DFT results

Q: What does HSE give for Ga₂ZnAsP₂H₃Se [Pm, #6]?
A: The magnetization M is 0.00 μ_B/atom.